Cs3RbTeSSe4 (space group Cm) was studied in r2SCAN, where its CBM effective mass equals 0.53 m0.

Within r2SCAN+SOC, a neutral vacancy on the cadmium sublattice (next to 3 S and 1 Se) in Cd5S2Se2Te (space group #1) (30-atom supercell, referenced to the pure elements) (remark: doubtful: it includes the strain energy of another functional's geometry) is found to have an E_form of 3.88 eV.

A neutral vacancy on the nitrogen sublattice in InAl2NP2 (space group #119) (30-atom simulation cell) was studied in PBEsol (remark: doubtful), where its net spin magnetic moment per cell equals 0.237 μB and its largest local magnetic moment (spin contribution) equals 0.012 μB.

Within LDA, the (110) facet of MoRuAl (space group #107) (10.4 Å thin film) is found to have a computed energy band gap of 0.00 eV.

Substitutional magnesium on the silicon site in BaSi2 (space group #191) (substitution level 1/24) was studied in r2SCAN-L (remark: doubtful: it includes the strain energy of another functional's geometry), where its substitutional energy equals -0.40 eV.

Within PBEsol, the (100) facet of AuAsO4 (space group #82) (6.0 Å thin film) is found to have an ionization potential (IP) of 7.60 eV.

Within r2SCAN, substitutional lead on the gallium site (site 4 of 4) in Ga7P5As2 (space group #44) (substitution level 1/14) is found to have a unit-cell edge length a of 3.919 Å, a unit cell dimension b of 27.85 Å, a cell length c of 5.536 Å, a doped-site bond distance d_avg, averaged over the 4 nearest neighbours of 2.718 Å and a relative change in volume per atom of 3.081 %.

ilmenite CdTiO3 (space group #148) was studied in HSE06, where its density equals 5.837 g/cm^3, its mean NN distance equals 1.949 Å, its unit-cell edge length a equals 5.241 Å, its cell length c equals 14.94 Å and its Ti–neighbour distance averaged over the 6 closest atoms equals 1.976 Å. In experiments on CdTiO3 (R-3), the density is 5.8 g/cm³ (ilmenite) and a = 5.248, c = 14.906 Å (ilmenite, low-temperature form).

Ca substituting for Sc (8-fold site) in Sc5Si3 (space group P63/mcm) (1 in 30) was studied in HSEsol, where its DOS within ~0.4 eV of EF equals 0.417 states/eV per atom.

Within PET-OMAD-S+D3(BJ) (machine-learned potential), Cu4Hg2Ge2Te3S5 (space group #6) is found to have a maximum zone-centre phonon frequency ω_max of the modelled cell of 356.0 cm^-1 and an energy of mixing ΔE_mix (reference states: Cu2HgGeS4 and Cu2HgGeTe4, both in space group Pmn21) of 29.77 meV per atom.

ordered Hf0.5Zr0.5N (space group #187) was studied in r2SCAN, where its unit-cell edge length a equals 3.159 Å and its cell length c equals 5.455 Å.

Within BEEF-vdW, substitutional tin on the gallium site in Ti2Ga (space group #139) (substitution level 1/9) (remark: doubtful: it includes the strain energy of another functional's geometry) is found to have a substitutional energy of 0.34 eV.

A neutral vacancy on the tellurium sublattice (site 2 of 2) in Y6Si2SbTe3 (space group #2) (36-atom simulation cell) was studied in r2SCAN+SOC, where its DOS within ~0.4 eV of EF equals 0.309 states/eV per atom.

The (110) facet of CoPt3 (space group #47) (6.6 Å thin film) was studied in r2SCAN, where its E_surf equals 1.71 J/m^2.

Within BEEF-vdW, substitutional tantalum on the vanadium site (next to 4 Co, 6 Ga and 4 V) in V3Co2Ga2 (space group #166) (substitution level 1/12) is found to have a DOS within ~0.4 eV of EF of 0.944 states/eV per atom, a spin polarisation near the Fermi level of 18.11 %, a net spin magnetic moment per cell of 8.859 μB and a largest local magnetic moment (spin contribution) of 0.783 μB.

Substitutional iridium on the cadmium site in ilmenite-type CdSnO3 (substitution level 1/8) was studied in HSE06 (remark: doubtful: it includes the strain energy of another functional's geometry), where its substitutional energy equals 3.75 eV.